BaTeF6 in R-3m
functional: DFT-HSE06
calculated direct gap E_g^dir: 5.22 eV

Sr2NI in R-3m
functional: DFT-PBE
calculated direct gap E_g^dir: 1.96 eV

CsHg2F3 in P4/mmm
functional: DFT-r2SCAN
calculated direct gap E_g^dir: 2.21 eV

Au2Cs12S5 in Imm2
functional: DFT-PBE
calculated direct gap E_g^dir: 1.92 eV

Li2GeBr4 in P4/mmm
functional: DFT-HSE06
calculated direct gap E_g^dir: 0.55 eV

RbBiO3 in Cmcm
functional: DFT-HSE06
calculated direct gap E_g^dir: 1.98 eV

half-Heusler SnPdZr
functional: DFT-HSE06
calculated direct gap E_g^dir: 1.46 eV
mass density: 8.25 g/cm³
observed: density 8.32 g/cm³ (AgAsMg type, powder, X-ray density)

MoBeZn2N4 in Pmn2_1
functional: DFT-HSE06
calculated direct gap E_g^dir: 3.51 eV
mass density: 5.54 g/cm³
energy relative to competing phases: 56 meV/atom